Cs2NaAlF6 (space group Fm-3m), neutral Al vacancy, 40-atom cell by r2SCAN meta-GGA -> average outward displacement of the defect's nearest neighbors 0.300 Å, maximum displacement of a host atom from its unrelaxed position 0.300 Å